Computed values

According to PBEsol (partly with r2SCAN force constants) + T-matrix, P on In's site in ZnInGaO4 (space group R3m) (ordered model, charge +2) (remark: not checked against measurements; the defect's scattering is probably a little low; a charged defect's resonance can depend on the cell's size; the real, disordered material conducts heat much less well) has a lowest resonant phonon-scattering frequency, sharp or broad, from the scattering phase shifts of 2.3 THz. According to r2SCAN + T-matrix, Se on N's site in wurtzite AlN (space group P63mc) (charge -1) (remark: not checked against measurements; the defect's scattering is probably a little low; a charged defect's resonance can depend on the cell's size) has a lowest resonant phonon-scattering frequency, sharp or broad, from the scattering phase shifts of 4.3 THz.